Calculated properties

Cd₂ZnSeTe₂ (space group Cm), (010) facet, 6.6 Å thick by HSE06 hybrid DFT => electron affinity χ 3.5 eV
Ga₄SiGeTe₂ (space group I4̄) by r2SCAN meta-GGA => calculated VBM–CBM gap 1.0 eV
ordered In₀.₆Ga₀.₄Te (space group C2/m), (010) facet, 8.5 Å thick by DFT-LDA (remark: doubtful: it includes the strain energy of another functional's geometry) => surface energy σ 0.5 J/m²
PdAu₂Cu₂Zn₂ (space group C2/m), (001) facet, 12.5 Å thick by HSE06 hybrid DFT (remark: doubtful: it includes the strain energy of another functional's geometry) => surface energy σ 1.3 J/m²
In3GaTeSe3 (space group Pm) by HSE06+D3(BJ) => calculated VBM–CBM gap 1.2 eV
CoNiInSb (space group Pmma) by PBEsol+DMFT => largest paramagnetic-state d-shell local moment at long times 0.593 Bohr magnetons, max. instantaneous d moment 1.479 Bohr magnetons, quasiparticle mass renormalization 1.992
PdNi₂InSb (space group P3m1) by HSE12s => N(E) within ~0.2 eV of E_F 0.400 states/eV per atom
MgY2In9 (space group P4/mmm), neutral In vacancy (site 1 of 4), 24-atom cell by r2SCAN meta-GGA => N(E) within ~0.4 eV of E_F 0.419 states/eV per atom
Ag2Zn2Sn (space group P4/mbm), (100) surface, 11.7 Å film by vdW-DF3-opt1 => work function 4.5 eV
gray antimony (Sb), Au substitutional, doped with 6.25% gold by HSE12s => N(E) within ~0.4 eV of E_F 0.329 states/eV per atom
Sc3AlN4 (space group Pmmm), Ti substituting for Sc (site 2 of 2), 1 in 12 by r2SCAN meta-GGA => lattice parameter a 3.082 angstrom, b lattice parameter 4.426 angstrom, c 6.166 angstrom, average of the 6 shortest interatomic distances from the doping site 2.126 angstrom, ΔV_atom/V_atom -1.504 %
2H-YCuO₂ (space group P6₃/mmc), (112̄0) facet, 8.8 Å thick by vdW-DF3-opt1 => ionization energy 4.0 eV
MoRh₂Zn (space group P4/mmm), (110) facet, 3.9 Å thick by DFT (PBEsol) => N(E) within ~0.2 eV of E_F 1.180 states/eV per atom
Ti₂W₂C₃ (space group R3m), Hf on the Ti site (3-fold site), 1/8 substitution by vdW-DF3-opt1 => N(E) within ~0.4 eV of E_F 0.446 states/eV per atom
LaNi₂Al₃ (space group P6/mmm) by r2SCAN meta-GGA => lattice parameter a 5.376 angstrom, c 4.033 angstrom
SnTeS₄ (space group P2/m), free-standing 2D crystal, 2-layer-thick film by optPBE-vdW => ionization energy 6.1 eV
niobium monoxide (space group Pm3̄m), (110) facet, 9.9 Å thick by r2SCAN meta-GGA => work function 3.1 eV
TiRh₃In₂ (space group P4/mmm), Ta on the Ti site, 1/4 substitution by DFT-LDA (remark: doubtful: it includes the strain energy of another functional's geometry) => substitution energy E_sub 0.9 eV
Fe4PtPd2Ni3 (space group P4mm) by DFT-LDA => N(E) within ~0.4 eV of E_F 0.969 states/eV per atom, spin polarization near the Fermi level -41.95 %, highest spin moment of any atom 2.743 Bohr magnetons
CsY₂TlSe₄ (space group P6̄m2), (112̄0) facet, 6.2 Å thick by optPBE-vdW => ionization energy 4.3 eV
B8P2As2BiSb3 (space group Pm) by r2SCAN meta-GGA => calculated VBM–CBM gap 0.5 eV
Ta2WTiC4 (space group I-4m2), (100) surface, 4.4 Å film by r2SCAN meta-GGA => average distance from each atom to its closest neighbor 2.112 angstrom, film thickness measured between the outermost atomic centers 2.357 angstrom, minimum nearest-neighbour distance 2.061 angstrom
Pd₈AuSn₂ (space group Immm), neutral Pd on the Sn site, supercell size: 33 atoms by r2SCAN meta-GGA => average outward displacement of the defect's nearest neighbors -0.004 angstrom, largest displacement of a host atom 0.023 angstrom
Hf₆Sb₂As, (101̄0)-oriented film, slab thickness of about 13 Å, indexed in the ordered cell, Hf atoms nearest the surface replaced with Nb by DFT-LDA => work function 4.0 eV
Sc₂BiSbS₄ (space group C2) by vdW-DF-C09 => N(E) within ~0.4 eV of E_F 0.154 states/eV per atom
Hf5S7Se3 (space group Cm) by rVV10 (remark: without LO-TO splitting) => top zone-centre optical mode 317 1/cm
RbGdTe₄ (space group P4/nbm), (100) facet, 6.8 Å thick by DFT (PBEsol) => average distance from each atom to its closest neighbor 2.986 angstrom, film thickness measured between the outermost atomic centers 5.560 angstrom, minimum nearest-neighbour distance 2.789 angstrom
Ga₂SeS₄ (space group I4/m) by r2SCAN meta-GGA (remark: doubtful: the cell and its end members may not have kept one structure) => energy of mixing ΔE_mix (reference states: Ga₂Se₅ and Ga₂S₅, both in space group I4/m) -78.16 meV per atom
zinc metagermanate (space group Pnma), (001) facet, 10.0 Å thick by r2SCAN meta-GGA => surface energy σ 1.4 J/m²
In₅GaAs₂Sb₄ (space group Cm) by r2SCAN meta-GGA => lattice parameter a 19.54 angstrom, b lattice parameter 4.477 angstrom, c 8.970 angstrom
Hf₃Ir₂CuAl₃ (space group P6̄2m), (101̄0) facet, 6.2 Å thick by r2SCAN meta-GGA => average distance from each atom to its closest neighbor 2.596 angstrom, film thickness measured between the outermost atomic centers 4.673 angstrom, minimum nearest-neighbour distance 2.494 angstrom
MgHg2S3 (space group Cmc21) by DFT (PBEsol) => calculated widest band gap in the vicinity of the Fermi level 0.721 eV, calculated HOMO-LUMO energy gap ΔE_HL 0.721 eV